Simulation summary

We ran r2SCAN+U on alpha-Fe2O3 in R-3c and found that its ΔHf is -1.70 eV per atom. Measurements on Fe2O3 (R-3c) find a formation enthalpy of -824.2 kJ/mol, or -1.708 eV/atom (α, 298 K).

When lanthanum trifluoride in P63/mmc is calculated with HSE06+D3, the ΔHf is -4.37 eV per atom. As measured, LaF3 (hexagonal, P-3c1) has a formation enthalpy of -1700 kJ/mol, or -4.405 eV/atom (298 K).